r2SCAN meta-GGA run on HfTi6N7 [C2/m], -2.4% uniaxial strain along [001], other dimensions held finished: average nearest-neighbor distance = 2.095 Å, shortest N nearest-neighbour distance = 2.060 Å, distance from nitrogen to the furthest atom in its first coordination sphere = 2.185 Å
DFT (PBE) run on ordered Ge0.25Si0.75O2 [C2/m] finished: electron effective mass m* = 0.42 m_0
DFT (PBEsol) run on Fe2BiAsO6 [R3], (0001) biaxial strain, ε∥ = +3%, ε⊥ = 0 finished: calculated Eg = 0.0 eV
DFT (PBEsol) run on RbYF4 [R-3m] finished: lowest q = 0 optical phonon frequency ν_opt (minus sign if imaginary) = 70.57 cm^-1
rev-vdW-DF2 run on ordered GaTe0.25Se0.75 [P-3m1], 17% unlike-species pairs, P-3m1 ordering finished: volume per atom = 26 Å³/atom
r2SCAN meta-GGA run on GeSb2STe3, sheet, uniaxial strain εyy = +1.5%, y in-plane and ⊥ shortest lattice vector (remark: doubtful) finished: ionization potential (IP) = 5.1 eV
MACE-MPA-0 (machine-learned potential) run on ordered W0.2Mo0.8 [Fmmm], (001) biaxial strain, ε∥ = +2%, ε⊥ = 0 finished: ΔE vs. the undeformed cell = 25.92 meV per atom, mean in-plane stress (negative in compression) = 12.40 GPa
rVV10 run on ordered In0.25Ga0.75Te [P3m1], +1.5% strain along the [1-100] axis, no transverse cell relaxation finished: average nearest-neighbor distance = 2.679 Å, shortest In nearest-neighbour distance = 2.664 Å, distance from indium to the furthest atom in its first coordination sphere = 2.874 Å
DFT (PBE) run on Sn5ZnSe6 [R3] finished: formation enthalpy = -0.3 eV per atom
CHGNet 0.3.0 (machine-learned potential) run on Fe2CoPt2Ir3 [Pmm2], -2% biaxial strain in the (010) plane finished: ΔE vs. the undeformed cell = 5.479 meV per atom, mean in-plane stress (negative in compression) = -3.356 GPa
DFT (PBE) run on ordered Hf0.25Zr0.5Ti0.25O2 [P-4m2], pressurized to 4 GPa finished: volume per atom = 11 Å³/atom
MS2 run on ordered W0.5Mo0.5S2, sheet finished: electron affinity (EA) = 4.1 eV
rSCAN run on Y4PO4Cl [P2/m] (remark: doubtful: it includes the strain energy of another functional's geometry) finished: formation enthalpy = -3.4 eV per atom
LDA (VWN) run on CdPbO2 [P4/nmm] finished: calculated lowest direct bandgap = 1.587 eV
DFT (PBEsol) run on CdZn3S3Se [R3m], +1% biaxial strain in the (0001) plane (remark: without LO-TO splitting) finished: highest optical phonon frequency at Γ = 300 cm^-1
DFT (PBEsol) run on Ni3In2Bi2 [C2/m], +1.5% equibiaxial strain in (100) finished: volume per atom = 19 Å³/atom
DFT (PBE) run on TaNb2C3 [Amm2], cell parameters taken from TaNb2N3 finished: average nearest-neighbor distance = 2.232 Å, avg. NN distance at the C site (6 neighbors) = 2.236 Å
DFT-LDA run on SnWO5 [I4mm], at 6 GPa (remark: doubtful) finished: electron effective mass m* = 1.19 m_0
DFT (PBEsol) run on Mn2FeCo [Pmm2], [001] axis strained uniaxially by +1% (remark: doubtful) finished: volume per atom = 10 Å³/atom
PET-OMat-S (machine-learned potential) run on Sb2SeTe2, sheet, biaxial strain ε∥ = +1.5% finished: lowest q = 0 optical phonon frequency ν_opt (minus sign if imaginary) = 46.36 cm^-1
PBE+D3+SOC run on ordered Sn0.375Si0.125Ge0.5 [P3m1], +1% equibiaxial strain in (0001) finished: calculated Eg = 0.0 eV
LAK run on Co7Ni [Pmm2] finished: DOS within ~0.2 eV of EF = 0.701 states/eV per atom, spin polarization ratio near the Fermi energy = -69.47 %, maximum site-projected spin moment = 1.901 μ_B
MACE-MPA-0 (machine-learned potential) run on Ni5Pd [P-3m1] (remark: without LO-TO splitting) finished: highest optical phonon frequency at Γ = 279 cm^-1
PBE+D3(BJ) run on CuBr-IV [P4/nmm] finished: formation enthalpy = -0.3 eV per atom [observed: CuBr (sphalerite, F-43m): formation enthalpy = -104.6 kJ/mol]
r2SCAN meta-GGA run on Ti6FeTeS [P-6] finished: volume per atom = 16 Å³/atom
DFT (PBEsol) run on MgCdSn2O6 [R3] finished: electron effective mass m* = 0.23 m_0
WC run on cubic vanadium nitride finished: DOS within ~0.2 eV of EF = 0.816 states/eV per atom, mean Fermi velocity ⟨vF⟩ = 4.593 10⁵ m/s
r2SCAN meta-GGA run on ordered In0.125Ga0.625Al0.25N [P-42m] finished: formation enthalpy = -0.8 eV per atom
revTPSS run on HfTi2ZrO8 [Pmm2] (remark: doubtful: it includes the strain energy of another functional's geometry) finished: formation enthalpy = -3.2 eV per atom
rev-vdW-DF2 run on SnReS4 [P3m1], pressurized to 0.5 GPa finished: net magnetization = 0.1 Bohr magnetons per atom
rev-vdW-DF2 run on CdI2-type cobalt(II) bromide (remark: without LO-TO splitting) finished: highest optical phonon frequency at Γ = 187 cm^-1
MACE-MPA-0 (machine-learned potential) run on ordered Sn0.1Si0.4Ge0.5 [R3m] finished: elastic stiffness constant C44 = 32.25 GPa